Calculated properties

Crystal, Symmetry, System, Functional, Energy relative to the unstrained cell [meV/atom], "Mean in-plane stress, positive in tension [GPa]"
Hg2GeTe4, "I-4, tetragonal", -1% (100) biaxial strain, GAM, 0.807, -0.297